Computed values

| Crystal | Symmetry | Method | Remark | Net moment [μB per atom] |
|---|---|---|---|---|
| lutetium zinc sulfide (Lu2ZnS4) | #227 | r²SCAN | - | 0.0 |
| TiNbMn4 | P63mc | PBEsol | - | 0.0 |
| PNO5 | #82 | r2SCAN+rVV10 | - | 0.0 |
| Ti8Cr4InSn3 intermetallic | #215 | r²SCAN | - | 0.1 |
| thorium iron boride (ThFe2B2) | #180 | r²SCAN | - | 0.0 |
| CrMnAsF | #129 | r2SCAN+rVV10 | the magnetic order is undecided | 0.0 |
| copper chromium fluoride (CuCrF8) | #63 | r2SCAN+U+rVV10 | the magnetic order is undecided | 0.0 |
| Te2S | #5 | r2SCAN+rVV10 | - | 0.0 |
| Mg2V3S5 | P-3m1 | r²SCAN | - | 0.0 |
| Hf2ZrWN6 | Pmm2 | r²SCAN | - | 0.0 |
| Ba3MgMn6Cu2As6Te2 | #44 | r²SCAN | - | 0.0 |
| Ge2Sb4Se3 | #166 | r2SCAN+rVV10 | - | 0.0 |
| gallium aluminum sulfide (GaAlS3) | #9 | r2SCANh | - | 0.0 |
| praseodymium hydride (PrH3) | #198 | r²SCAN | 4f moments left out | 0.0 |
| palladium titanium oxide (PdTiO2) | #25 | r2SCAN+U | the magnetic order is undecided | 0.0 |
| TcAg2Zn intermetallic | #225 | r²SCAN | - | 0.7 |
| CoNiSi | Pnma | r²SCAN | the magnetic order is undecided | 0.0 |
| yttrium hafnium sulfide (Y2HfS5) | #62 | r2SCAN+rVV10 | - | 0.0 |
| gallium titanium nitride (GaTi3N4) | #156 | r²SCAN | - | 0.0 |
| tungsten germanide (W6Ge) | #11 | r²SCAN | - | 0.0 |
| zavaritskite (BiOF) | P4/nmm | r²SCAN | - | 0.0 |
| lanthanum copper oxide (La3Cu2O7) | #63 | r2SCAN+U | - | 0.0 |
| Bi2Ge2S5 | #164 | r2SCAN+rVV10 | - | 0.0 |
| Sn2OBr2·H2O | #77 | r2SCAN+rVV10 | - | 0.0 |